First-principles data

(010) orthorhombic GaZn3Cu surface (space group Cmcm, orthorhombic), slab thickness = 11.5 Å / DFT (PBEsol) / work function: 4.27 eV